Calculated properties

Formula & Symmetry & System & Theory & Remark & Result & measured \\
\hline
gamma-AlTi & P4/mmm & - & GGA-PBEsol & - & K$_{0}$ 121 GPa & AlTi (γ, P4/mmm): bulk modulus = 110 GPa (298 K) \\
CsKAuAs & Ama2 & - & PET-MAD-S 1.6 (machine-learned potential) & - & lowest zone-center optical phonon frequency (negative if imaginary) 39.12 1/cm & - \\
Al$_{2}$Se$_{3}$ & Imm2 & - & GGA-PBEsol & - & lowest zone-center optical phonon frequency (negative if imaginary) 50.54 1/cm; directionally averaged lattice thermal conductivity κ$_{L}$ at 300 K 7.587 W/mK; κ$_{l}$,avg (300 K, no isotope scattering) 7.927 W/mK & - \\
beta-HgCu$_{2}$I$_{4}$ & I$\bar{4}$2m & uniaxially strained by -1.5% along [001] & r²SCAN & without LO-TO splitting & highest phonon wavenumber at q = 0 (without LO–TO splitting) 134 1/cm & - \\